[HSE06] zinc-blende SiGe in F-43m, interstitial C, an ordered alloy, charge -1, spin 1/2, about Cs symmetry, nucleus: Ge with 4 Si at 2.42 to 2.51 Å, 3.45 Å from the atom with the most spin (remark: the isotropic part lacks core polarization): principal ⁷³Ge hyperfine value (smallest in size) = -35.1 MHz, principal ⁷³Ge hyperfine value (middle in size) = -37.6 MHz, principal ⁷³Ge hyperfine value (largest in size) = -38.9 MHz
[HSE06] Si, iron interstitial complexed with a substitutional germanium impurity, charge +1, spin 3/2, about Cs symmetry, nucleus: Ge with 4 Si at 2.39 to 2.43 Å and 1 Fe at 2.83 Å, part of the defect, 2.83 Å from the atom with the most spin (remark: the isotropic part lacks core polarization): principal ⁷³Ge hyperfine value (smallest in size) = -2.10 MHz, principal ⁷³Ge hyperfine value (middle in size) = -2.74 MHz, principal ⁷³Ge hyperfine value (largest in size) = -2.82 MHz
[HSE06] diamond-cubic Ge in Fd-3m, B on Ge's site next to a vacancy of Ge, at the measured lattice, charge 0, spin 1/2, about Cs symmetry, nucleus: Ge with 3 Ge at 2.47 to 2.54 Å, 3.61 Å from the atom with the most spin, mean of 2 alike (remark: sensitive to the k-mesh; rough, as it's sensitive to the k-mesh; the isotropic part lacks core polarization): principal ⁷³Ge hyperfine value (smallest in size) = -32.5 MHz, principal ⁷³Ge hyperfine value (middle in size) = -33.6 MHz, principal ⁷³Ge hyperfine value (largest in size) = -36.5 MHz